First-principles data

Compound  Space group  Case  Theory  Remark  Result
Al2CuNi2  R3m  -  EAM (force field)  doubtful: it relaxed to a cell whose proportions differ from the given one's by over 8%  K0 66 GPa
Ti2LaBaO6  P4/mmm  -  r²SCAN+D3(BJ)  -  density of electronic states g(E) within roughly 0.4 eV on either side of the Fermi level 0.268 states/eV per atom
Ga3CrTi4  I4/mmm  (100)-oriented surface, 6.4 Å thick film  PBEsol  -  E_surf 2.0 J/m^2
ZnBa2  I4/mcm  (101)-oriented surface, 11.0 Å thick film  optPBE-vdW  -  density of electronic states g(E) within roughly 0.2 eV on either side of the Fermi level 1.547 states/eV per atom
Mg4IrPtSi2  P-6m2  (11-20) surface, 6.3 Å film  LDA  -  vacuum work function 3.9 eV
NaN3  R-3m  (10-10) surface, 7.4 Å film  r2SCAN  -  theoretical VBM–CBM gap 1.8 eV
In3Ga3SeTe5  Cm  sheet, 1 layer  HISS  -  theoretical direct gap Eg,dir 2.304 eV
In2HfSiO7  Cm  (010) surface, 8.8 Å film  r2SCAN  -  E_vac − E_VBM 7.2 eV
MoTa4Se10  Cm  neutral vacancy on the selenium sublattice (site 1 of 10), 45-atom cell, chemical potentials of the pure elements  r²SCAN+D3(BJ)  -  ΔEf 2.7 eV
GaZn2Rh  P63/mmc  (0001)-oriented surface, 11.9 Å thick film  PET-OMat-S (machine-learned potential)  -  E_surf 0.9 J/m^2
Pt3RhBa8  R-3m  neutral vacancy on the barium sublattice (next to 2 Pt and 1 Rh), 24-atom cell, chemical potentials of the pure elements  r2SCAN  -  ΔEf 2.6 eV
InGa3As4  Amm2  -  r2SCAN  -  mean atomic volume 25 A^3/atom